DFT results

formula	symmetry	case	method	result
Zn4OTe3	P-43m	-	DFT (r2SCAN)	density 5.847 g/cm³; mean distance to the nearest neighbour 2.289 Å; lattice constant a 5.724 Å; mean distance from Te to its 4 nearest neighbours 2.639 Å
AuCuSb	F-43m	-	DFT (r2SCAN)	density 10.34 g/cm³; mean distance to the nearest neighbour 2.712 Å; lattice constant a 6.262 Å; mean distance from the Cu site to its 4 nearest neighbours 2.712 Å
CSi5	Imm2	-	DFT (r2SCAN)	density 2.582 g/cm³; mean distance to the nearest neighbour 2.063 Å; lattice constant a 3.556 Å; lattice constant b 10.82 Å; lattice constant c 5.095 Å; mean distance from the C site to its 4 nearest neighbours 1.977 Å
AuZn2AlTe4	I-42m	-	DFT (r2SCAN)	density 6.132 g/cm³; mean distance to the nearest neighbour 2.652 Å; lattice constant a 6.188 Å; lattice constant c 12.24 Å; mean distance from the Au site to its 4 nearest neighbours 2.735 Å
SrHgF4	P4/nmm	2/2 SL	hybrid DFT (HSE06)	density 6.547 g/cm³; mean distance to the nearest neighbour 2.457 Å; lattice constant a 4.029 Å; lattice constant c 11.38 Å; mean distance from Sr to its 8 nearest neighbours 2.494 Å; mean distance from Hg to its 8 nearest neighbours 2.439 Å
Rb2VBr4I2	C2/m	-	DFT (PBEsol)	density 4.430 g/cm³; mean distance to the nearest neighbour 2.792 Å; lattice constant a 12.99 Å; lattice constant b 7.496 Å; lattice constant c 7.498 Å; β of the conventional cell 125.2 °
Mg4TeO7	R3	-	DFT (r2SCAN)	density 3.817 g/cm³; mean distance to the nearest neighbour 1.751 Å; lattice constant a 7.515 Å; lattice constant c 8.987 Å; mean distance from O to its nearest neighbour 1.584 Å; mean distance from Te to its nearest neighbour 2.017 Å
Zn2Si2SbAs3	C2	-	DFT (r2SCAN)	density 4.840 g/cm³; mean distance to the nearest neighbour 2.415 Å; lattice constant a 12.50 Å; lattice constant b 5.710 Å; lattice constant c 5.738 Å; β of the conventional cell 116.7 °
Sn3Ge2C	I-4m2	-	DFT (r2SCAN)	density 5.906 g/cm³; mean distance to the nearest neighbour 2.463 Å; lattice constant a 4.071 Å; lattice constant c 17.42 Å; mean distance from the C site to its 4 nearest neighbours 2.336 Å
BaAg2Ga2	I4/mmm	-	DFT (r2SCAN)	density 6.977 g/cm³; mean distance to the nearest neighbour 2.800 Å; lattice constant a 4.861 Å; lattice constant c 9.921 Å; mean distance from the Ga site to its 5 nearest neighbours 2.680 Å
Ta2Nb2Pt	Cm	-	DFT (r2SCAN)	density 14.30 g/cm³; mean distance to the nearest neighbour 2.755 Å; lattice constant a 13.33 Å; lattice constant b 4.678 Å; lattice constant c 2.787 Å; β of the conventional cell 96.89 °
Rh4NiPtAl6	I4/mmm	-	DFT (r2SCAN)	density 8.665 g/cm³; mean distance to the nearest neighbour 2.573 Å; lattice constant a 4.217 Å; lattice constant c 17.83 Å; mean distance from Ni to its 8 nearest neighbours 2.572 Å; mean distance from Pt to its 8 nearest neighbours 2.572 Å